Calculated properties

DFT (PBEsol) gives K3RbPbP2 (R3m) a ΔH_f of -0.1 eV/atom. DFT-LDA predicts that HfV3O8 (C2/m) (remark: doubtful: it includes the strain energy of another functional's geometry) has a ΔH_f of -2.9 eV/atom. optB86b-vdW gives Ti₆Mn₅Al (Immm) (remark: doubtful: it includes the strain energy of another functional's geometry) a ΔH_f of -0.3 eV/atom. TM gives TlInSn₂Bi₂ (Cm) (remark: doubtful: it includes the strain energy of another functional's geometry) a ΔH_f of 0.0 eV/atom. PET-OMat-S (machine-learned potential) gives Zn2SeTe (R3m) (R3m order with 38% unlike pairs) a ΔH_f of -0.6 eV/atom. DFT (PBEsol) gives PtAgF6 (R-3) a ΔH_f of -1.3 eV/atom. DFT-LDA gives HfNb₂TiO₈ (P2/m) (remark: doubtful: it includes the strain energy of another functional's geometry) a ΔH_f of -3.3 eV/atom. DFT (PBEsol) gives Ru₃AgCu₄ (Cm) a ΔH_f of 0.3 eV/atom. SevenNet-l3i5 (machine-learned potential) gives Ru₇Co (Fm3̄m) a ΔH_f of 0.1 eV/atom. SevenNet-l3i5 (machine-learned potential) predicts that Ti₂AlC (R3m) has a ΔH_f of -0.7 eV/atom. DFT (PBEsol) predicts that UAgSi (P6₃/mmc) has a ΔH_f of 0.0 eV/atom. TPSS gives KTlAu₂I₄ (I222) (remark: doubtful: it includes the strain energy of another functional's geometry) a ΔH_f of -0.6 eV/atom.